Simulation summary

1. hexagonal Co₂Ge: PBEsol+SOC density of states within about 0.2 eV of the Fermi level 1.071 states/eV per atom
2. In₂Sn in P6₃/mmc: LDA density of states within about 0.2 eV of the Fermi level 0.475 states/eV per atom
3. LuRhAu₂ in P4/mmm: HSE06 density of states within about 0.2 eV of the Fermi level 0.117 states/eV per atom, shear modulus (Hill average) 49.30 GPa, Young's modulus (Hill average) 133.0 GPa, elastic constant C11 212.8 GPa, elastic constant C12 114.6 GPa, elastic constant C13 112.3 GPa
4. ScRu₃B₂ in P6/mmm: LDA density of states within about 0.2 eV of the Fermi level 0.611 states/eV per atom
5. TaZr₂Mn in Immm: TM density of states within about 0.2 eV of the Fermi level 0.963 states/eV per atom, mean Fermi velocity 3.482 10⁵ m/s
6. GeSi₆C in R3m, at 15 GPa: SCAN density of states within about 0.2 eV of the Fermi level 0.045 states/eV per atom
7. In₂Al₃AsBi₄ in R3m, on the lattice of In2Al3AsSb4: HSE06 density of states within about 0.2 eV of the Fermi level 0.032 states/eV per atom
8. B2 YAl: PBEsol density of states within about 0.2 eV of the Fermi level 0.355 states/eV per atom, mean Fermi velocity 5.425 10⁵ m/s, Drude plasma energy (mean over directions) 3.600 eV, resistivity times mean free path, ρλ (mean over directions) 23.38 10⁻¹⁶ Ω m²